Computed values

With r²SCAN+rVV10, we obtain for the reaction Hf(OiPr)4 → C12H27HfO4* + H* (by C-H scission; Hf(OiPr)4 = tetraisopropoxohafnium) on bare molybdenum(110) (cell footprint 1.54 nm²) (remark: not checked against measurements) a ΔE, separated reactants → adsorbed products of -4.39 eV. Calculations on an O atom (bonded to 3 In and 1 Zn; 3.48 Å from the defect) at interstitial H (charge -1; as H on metal; nearest metals In at 1.8 Å, Ga at 1.8 Å, In at 3.1 Å, Ga at 3.1 Å and In at 3.4 Å) in amorphous indium gallium zinc oxide with an atomic ratio of In:Ga:Zn = 3:1:1 with HSE06 on r²SCAN geometries (remark: such values missed their lab check; a learned potential made the glass; usually not the lowest form at this charge) yield an electric quadrupole coupling constant C_Q of the O-17 nucleus of -2.33 MHz. With r²SCAN+rVV10//rev-vdW-DF2, we obtain for OSiO adsorbed on Si-terminated NbSi2(10-12) (remark: the same calculation in rev-vdW-DF2 missed its lab check) a formation energy (gas-phase references: H<sub>2</sub>O, SiH<sub>4</sub>, H<sub>2</sub>) of -2.75 eV. Calculations on the dissociation of adsorbed BHCl into adsorbed BCl and H on Ru(0001) with rev-vdW-DF2 (remark: this method missed its lab check) yield a forward activation barrier from the adsorbed reactant of 0.03 eV. Calculations on Ca on In's site in bixbyite In2O3 (Ia-3) (in its lowest form at each charge) with r²SCAN (remark: not checked against measurements) yield a P<sub>min</sub> (q = -1, E<sub>F</sub> at VBM), lowest principal value of the elastic dipole tensor P<sub>ij</sub> (P > 0 for expansion) of 4.9 eV, an intermediate principal value of the elastic dipole tensor (positive = expansive) for charge state -1, Fermi level at the VBM of 5.8 eV and a most positive principal value of the elastic dipole tensor for charge state -1, Fermi level pinned at the VBM (positive for an expansive defect) of 5.8 eV. Calculations on the reaction [C2H5S]* + Hf(NMe2)4 → NMe2* + [C2H5S]Hf(NMe2)3 (Hf(NMe2)4 = tetrakis(dimethylamido)hafnium) at a full inhibitor layer of ethanethiol (bound by EtSH → C2H5S* + ½ H2; 6.1 per nm²) on bare copper(111) (cell footprint 1.48 nm²) with optB88-vdW//r²SCAN+rVV10 (remark: not checked against measurements; a higher saddle may lie on the way; a surface atom is drawn up, over an unknown barrier; an inhibitor lifts off the surface, over an unknown barrier; from a constrained structure, not a true saddle; includes a rearrangement of the surface; the top may be a constrained point on the way into the layer) yield a saddle-point energy relative to the isolated reactants of 1.67 eV. Calculations on surface decomposition of WOI<sub>2</sub>* to WI<sub>2</sub>* + O* on the Si termination of tetragonal-phase WSi<sub>2</sub>(112) with r²SCAN+rVV10//rev-vdW-DF2 (remark: this method puts whole depositions too far uphill; the surface itself rearranges) yield a surface reaction energy ΔE, each adsorbate in its own cell of -0.68 eV. Calculations on an extra Rh atom in hydrogenated amorphous silicon nitride (SiN:H) with 20% H (charge +1, mean over cells) with r²SCAN+rVV10 on r²SCAN geometries (remark: not checked against measurements; the glass is a bond-switching model; a lower path may be missing; a saddle is unconfirmed) yield an E<sub>m</sub> (10 Å, from lowest-energy site) of 3.11 eV. With r²SCAN, we obtain for a Ga atom (bonded to 4 O; 1.91 Å from the defect) at an O vacancy (charge +2; the missing O was bonded to 3 Ga; nearest metals Ga at 1.9 Å, Ga at 2.0 Å, Ga at 2.1 Å, Ga at 2.7 Å and Ga at 2.9 Å) in glassy Ga<sub>2</sub>O<sub>3</sub> (remark: such values missed their lab check; a learned potential made the glass; the sign means little, as η is near 1) a gallium-71 quadrupolar coupling C_Q of -14.0 MHz and a η<sub>Q</sub> of 0.97. Calculations on a single Rh adatom on bare tetragonal W2N(001), of the β-Mo2N type with r²SCAN+rVV10 (remark: this method missed its lab check on barriers; the slab's magnetism may be an artefact; the surface is metastable, as it has a lower form) yield a lowest hopping diffusion barrier of 1.110 eV and an adatom migration barrier for hopping in the second most favourable direction of 1.152 eV. With HSE06-D3(BJ)//r²SCAN+rVV10 with a ωB97M-V cluster correction, we obtain for the etch step (*O)2Si(OH)2 + HF(g) → (*O)SiF(OH)2 + *OH (HF breaking the Si-O back bond; once the site has reacted with 1 H2O) on amorphous SiO<sub>2</sub> surface with a coverage of 4.1 OH/nm² (at the Si atom initially coordinated to four O atoms at 1.61, 1.63, 1.63 and 1.63 Å, breaking the 1.63 Å bond, 1.45 nm² supercell) (remark: r2SCAN+rVV10 missed its lab check on barriers; one patch of a glass that a learned potential made; one site of one small amorphous model; the surface is metastable, as it has a lower form) a ΔE‡ relative to the adsorbed reactants of 1.35 eV, a ΔE<sub>TS</sub> vs. isolated reactants of 0.79 eV and an activation energy of the reverse reaction of 1.14 eV. Calculations on interstitial Ta in 2H-WSe2 (P63/mmc) (in the growth that favours it most, with chemical potentials relative to the elements of -0.97 eV for Ta) with r²SCAN+rVV10 with HSE06 band edges (remark: a lower state may be missing; the defect may not keep this charge in a larger cell; an unsure finite-size correction; not checked against measurements) yield a defect formation energy ΔH<sub>D</sub>,q (q = +4, E<sub>F</sub> = E<sub>V</sub>) of 4.88 eV. With r²SCAN+rVV10 on rescaled PBEsol geometries, we obtain for the B step (close-packed, with a triangular microfacet) on the (111) surface of Pb (Fm-3m) (unreconstructed, one layer high, from the vicinal (332) surface with terraces 16.1 Å wide) (remark: this method missed its lab check; not converged with the slab's thickness or the k-mesh) a step energy per repeat unit along the edge of 110 meV and an E<sub>step</sub> per unit length of 31.4 meV/Å. With harmonic transition-state theory on optB88-vdW//rev-vdW-DF2, we obtain for the reaction Mo(HN(CH3)2)(NH)* → Mo(NH)* + HN(CH3)2* on Mo/N-terminated β-Mo2N(001) (remark: the same calculation in rev-vdW-DF2 missed its lab check on barriers; the program warned about an electronic state) a log10 of the reverse rate constant in s⁻¹ at 300 °C, per site at unit coverages of 4.8. With LDA, we obtain for R-stacked bilayer WS<sub>2</sub> sliding from the AbA BcB to the AbA CaC configuration (at 8 GPa vertical pressure, sites listed from the bottom up, capitals for anions) (remark: not checked against measurements) a shear DW energy (FK model) of 2.109 eV/nm, a tensile domain-wall energy per unit length in the FK model of 3.341 eV/nm and a tensile soliton width (Frenkel-Kontorova model) of 3.20 nm. With GGA-PBEsol, we obtain for GaN in the wurtzite structure ((0001) epitaxial film, in-plane biaxial strain +3%) (remark: not checked against measurements) a lattice constant a of 3.278 Å and a c of 5.111 Å. Calculations on an O atom (neighbours In at 2.10 Å (which has 6 O), In at 2.10 Å (6 O), Zn at 2.14 Å (5 O), In at 2.18 Å (4 O); 2.84 Å from the defect) at an O vacancy holding one H (charge 0; as H on metal; the missing O was bonded to 2 In and 1 Zn; nearest metals In at 2.0 Å, In at 2.0 Å, Zn at 3.0 Å, Zn at 3.3 Å and In at 3.7 Å) in amorphous indium zinc oxide with an atomic In:Zn ratio of 2:1 with r²SCAN (remark: not checked against measurements; a learned potential made the glass; it may ionize in a larger cell; this form is never the stable one in HSE06) yield a ¹⁷O a<sub>iso</sub> of -74.0 MHz, a ¹⁷O hyperfine tensor eigenvalue closest to zero of -61.0 MHz, a principal ¹⁷O HFCC (middle in magnitude) of -61.0 MHz and a ¹⁷O HFC tensor principal value of greatest magnitude of -99.0 MHz. With LAK on r²SCAN geometries, we obtain for a Ga atom (bonded to 4 O at 1.81 to 1.94 Å) in amorphous indium gallium zinc oxide with an atomic ratio of In:Ga:Zn = 1:4:1 (quenched sample no. 1, free of defects) (remark: such values missed their lab check; a learned potential made the glass) a gallium-71 quadrupolar coupling C_Q of 26.1 MHz. With r²SCAN, we obtain for nickel grain-boundary diffusion along the CSL Σ5 (210)[001] symmetric tilt boundary in face-centred cubic aluminum (remark: this method missed its lab check) a segregation energy relative to the most stable site in bulk Al (negative = favourable) of -0.97 eV. Calculations on slip by 1/2[1-10] on (111) in tetragonal Cu-Au compound CuAu (P4/mmm) with r²SCAN yield a magnitude of the slip displacement vector of 2.864 Å. Calculations on aqueous complex formation ([Zn(H<sub>2</sub>O)<sub>6</sub>]^2+ + CH<sub>3</sub>S^- = [Zn(CH<sub>3</sub>S)(H<sub>2</sub>O)<sub>4</sub>]^+ + 2 H<sub>2</sub>O) (ligand, in any protonation state: methanethiolate) with r²SCAN-D4/SMD//B3LYP-D4 with 12 explicit outer waters (remark: the same calculation in ωB97M-V/SMD missed its lab check; the method's mean absolute error on like measurements is 1.9 log units; a structure keeps a stray imaginary mode) yield a log10 of the association constant at 25 °C of 7.4. Calculations on a C atom (in C8H25HfN4; bonded to 3 H and N; C-N 1.48 Å; one of 2 alike) of reacted Hf(NMe2)4 (turned into C8H25HfN4 (with H from the slab, on O)) on β-Si3N4(0001) with 6.0 OH and 6.0 NH per nm² (coverage 0.67 per nm²) with r²SCAN+rVV10 (remark: the surface is metastable, as it has a lower form; other products may be lower) yield a d(C–H) of 1.09 Å and a height above the topmost non-hydrogen atom of the adsorbate-free surface of 2.4 Å. Calculations on Ta(NH)Cl<sub>4</sub>* isomerization to Ta(HCl)NCl<sub>3</sub>* on ε-TaN(10-11) (N termination) with harmonic transition-state theory on RPBE//rev-vdW-DF2 (remark: the barrier may be too low, as DFT didn't follow the whole path; the barrier may be far too high, as the path may not begin at the reactant's lowest pose) yield a lg(k<sub>rev</sub>/s⁻¹) at 300 °C of 1.4. With ωB97X-D3(BJ), we obtain for gaseous NiOF⁺ (quintet, cation of: fluorooxonickel) (remark: a ground state's spin is unsure) a Hirshfeld charge of the nickel atom of 0.92 e, a Hirshfeld charge of the oxygen atom of 0.23 e, a Hirshfeld charge of the fluorine atom of -0.16 e, a Ni Hirshfeld spin population of 1.90, an O Hirshfeld spin population of 1.81 and a F Hirshfeld spin population of 0.29.